Compound & Case & Functional & Remark & Energy of the equally strained crystal that it was cut from relative to the bulk monoclinic (P21/c) phase without strain [meV per cation] \\
\hline
a free-standing (101) film of 8 cation layers cut from polar orthorhombic (Pca21) HfO2 & polar axis c, at -3% biaxial strain, bare, faces named by its polarization as cut & LDA on r2SCAN+rVV10 geometries & not checked against measurements & 91.5 \\
substrate-free film comprising 5 (111) cation planes of the cubic ZrO$_2$ crystal (P$\bar{4}$3m) & at -1.5% biaxial strain, bare, held to its symmetry & PBEsol on r2SCAN+rVV10 geometries & not checked against measurements & 107.3 \\